Computed values

DFT-r2SCAN run on Ti₅Si₃C (P6₃/mcm, no. 193) finished: cell volume per atom = 13.8 Å^3/atom
DFT-r2SCAN run on SrCu₂As₂ (I4/mmm, no. 139) finished: cell volume per atom = 19.0 Å^3/atom
r2SCAN+rVV10 run on Ba3MoN3 (P63/m) finished: cell volume per atom = 24.0 Å^3/atom
r2SCAN+rVV10 run on BaCuBi₃ (Pm3̄m, no. 221) finished: cell volume per atom = 31.0 Å^3/atom
optB86b-vdW run on ScO(OH) (Pmn21) finished: cell volume per atom = 9.5 Å^3/atom
r2SCAN+rVV10 run on Li₂Y₂S₃ (R3̄m, no. 166) finished: cell volume per atom = 18.5 Å^3/atom
DFT-PBE run on InNb2HTe4 (R3m) finished: cell volume per atom = 25.5 Å^3/atom
DFT-r2SCAN run on hexagonal La(OH)3 (P63/m) finished: cell volume per atom = 10.2 Å^3/atom